Computed values

Q: What does r2SCAN meta-GGA give for the (100) surface of CdHgOSe in Pca21 (6.7 Å film)?
A: The ionization potential is 5.65 eV.

Task: estimate the HSE06 hybrid DFT result for the (110) surface of BaAgAsTe3 in P21/m (7.8 Å film).
Answer: ionization potential 4.51 eV